DFT results

compound; space group; case; theory; remark; result
aluminum nitride; #186; cleavage through a sheet of Sn on Al sites in the (10-10) plane, wurtzite phase, Sn areal density 1.62 nm⁻², i.e. 1 per 4 in-plane primitive cells, no net charge, cleavage between atomic layers separated by 1.79 Å, mixed Al/N termination on each side; PBEsol on rescaled r2SCAN geometries; "not checked against measurements; may depend on the slab's thickness"; "segregation energy per Sn atom from the bulk to the relaxed fracture surface (negative for an embrittler) -3.03 eV; relative shift of the relaxed separation work from the pure-crystal value -16.6 %; Griffith work of fracture after relaxation (both fracture surfaces together) 3.91 J/m^2"
germanium; #227; cleavage through a sheet of Sn on Ge sites in the (111) plane, Sn areal density 1.79 nm⁻², i.e. 1 per 4 in-plane primitive cells, uncharged cell, interlayer spacing 2.46 Å at the cut; PBEsol on rescaled r2SCAN geometries; "not checked against measurements; less certain, as the guest may lift the face's reconstruction"; "segregation energy per Sn atom from the bulk to the relaxed fracture surface (negative for an embrittler) -0.38 eV; relative shift of the relaxed separation work from the pure-crystal value -5.2 %; Griffith work of fracture after relaxation (both fracture surfaces together) 2.02 J/m^2"
copper; #225; cleavage through a sheet of Sn on Cu sites in the (111) plane, Sn areal density 6.03 nm⁻², i.e. 1 per 3 in-plane primitive cells, uncharged cell, interlayer spacing 2.06 Å at the cut; RPBE on rescaled r2SCAN geometries; the same calculation in r2SCAN missed its lab check; "segregation energy per Sn atom from the bulk to the relaxed fracture surface (negative for an embrittler) -1.18 eV; relative shift of the relaxed separation work from the pure-crystal value -48.3 %"